First-principles data

HSE06-D3(BJ)//r2SCAN+rVV10 with a CCSD(T) cluster correction predicts that the etch step (*Si)GeHCl2 + HF(g) + H2O(g) → *SiH + GeHCl2F(g) + H2O(g) (HF breaking the last Ge-Si back bond, with H2O as the proton's relay) on (111)-oriented silicon in which every top surface atom carries one H atom (1.15 nm² cell) (remark: not checked against measurements) has an energy of co-adsorption of both molecules prior to reaction (exothermic negative) of -0.70 eV, an E(separated products) − E(separated reactants) of 0.18 eV, a reaction energy before product desorption (relative to isolated reactants) of -0.33 eV and an E(both gaseous products desorbed) − E(both adsorbed) of 0.51 eV.

rev-vdW-DF2//r2SCAN+rVV10 predicts that the reaction Si2H6(g) → Si2H5* + H* (dissociative adsorption) at the two atoms of one dimer (bare Ge and bare Ge) on clean Ge(001)-(2×1) surface (2.56 nm² cell) (remark: not checked against measurements) has an energy of adsorption before reaction, with negative values for bound states of -0.43 eV and a reaction energy relative to the separated reactants of -1.41 eV.

r²SCAN predicts that Al at an interstitial site in cubic CdS in F-43m, no. 216 (remark: the guest may have taken a host atom's site) has a nearest-neighbour Al–S distance, charge state +1 of 2.28 Å.

r²SCAN gives an O atom (bonded to 2 In and 1 Ga; 3.80 Å from the defect) at an O vacancy holding two H (charge +2; as one H on metal and a hydroxyl; the missing O was bonded to 3 In; nearest metals In at 2.0 Å, In at 2.1 Å, In at 2.3 Å, Zn at 3.1 Å and In at 3.2 Å) in amorphous InGaZnO4 (remark: such values missed their lab check; a learned potential made the glass) a ¹⁷O quadrupole coupling constant (C_Q) of 5.11 MHz and an asymmetry η_Q of the quadrupole coupling tensor of 0.54.

r²SCAN gives copper interstitial at an intrinsic-type stacking fault with (111) fault plane in cubic ZnSe in F-43m, no. 216 (charge +1) (remark: not checked against measurements) a minimum segregation energy over sites in the planar fault, for the side of the polar fault on which the defect has the lower energy, negative if bound to the fault of 0.006 eV and a minimum segregation energy over sites near the planar fault, for the side of the polar fault on which the defect has the lower energy, negative if bound to the fault of -0.003 eV.

RPBE//rev-vdW-DF2 gives adsorbed CH3CH2CC on Co/Si-terminated CoSi2(110) (remark: the same calculation in rev-vdW-DF2 missed its lab check) a formation energy relative to CH4(g) and H2(g) of 5.18 eV.

r2SCAN+rVV10 predicts that one Mo atom on free-standing monolayer 1H-MoS2 with Re in place of one Mo (where it lands) has a Bader effective charge of Mo, positive for electron loss of 0.98 e, a Hirshfeld spin moment of Mo of 2.14 μ_B, a total magnetisation of 3 μ_B, a nearest-neighbour Mo–S distance of 2.25 Å and a nearest-neighbour Mo–Re distance of 2.73 Å.

PBE0-D3(BJ) predicts that the gas-phase reaction CH2CHI → C2H2 + HI (remark: not checked against measurements) has a reaction enthalpy Δ_rH at T = 298 K of 152.1 kJ/mol and a ΔS at 298 K and 1 bar of 123 J/(mol K).

binary-encounter-Bethe (BEB) theory on Hartree-Fock orbitals with an ωB97M-V threshold predicts that gaseous BCl (name: boron monochloride) (remark: not checked against measurements) has a total ionisation cross section σ_ion for 100 eV electrons of 4.77 Å², a total ionisation cross section σ_ion for 200 eV electrons of 3.65 Å², a total ionisation cross section σ_ion for 500 eV electrons of 2.08 Å² and a total ionisation cross section σ_ion for 1000 eV electrons of 1.25 Å².

LAK on r2SCAN geometries predicts that Zn-substituted GaN (P63mc, Ga-site dopant fraction 2.08%, dopant density 9.2×10²⁰ cm⁻³) (periodic array of neutral dopants, at the undoped r2SCAN lattice, no spin-orbit coupling) (remark: not checked against measurements) has an ε_v − ε_F for the undoped host with a jellium background at matched hole concentration of 0.133 eV.

r2SCAN + T-matrix and Boltzmann transport gives interstitial Cu in wurtzite ZnO in P63mc (charge +1, no free-carrier scattering, 1e20 defects/cm³, averaged over directions) (remark: this method missed its lab check on dopants that give free carriers; the defect's scattering is probably a little low) a κ_lat at 300 K with boundary scattering (L = 20 nm) of 8.64 W/m·K, a κ_lat at 300 K with boundary scattering (L = 100 nm) of 14.3 W/m·K and a κ_lat at 300 K with boundary scattering (L = 1000 nm) of 20.2 W/m·K.

GGA-PBEsol gives the band of the bend of SiH bonded to two C and Si (the lower in wavenumber of 2 such; one mode per cell) at the reacting site before the step C2H2(g) → C2H2* (at the two atoms of one dimer (bare Si and bare Si)) on otherwise H-covered 3C-SiC(001)-2×1 (1.5 nm² cell) (remark: not checked against measurements; less sure, as it couples to atoms that were held; rough, from few k-points) an integrated IR absorption intensity per cell, summed over both in-plane polarisations of 330 km/mol.